## Be2MgPuH8 in P-3
DFT (r2SCAN) results
magnetisation: 0.62 T
spin polarisation at Fermi level: 100 %

## Ru2CuO6 in P42/mnm
DFT (r2SCAN) results
magnetisation: 0.002 T
spin polarisation at Fermi level: -21 %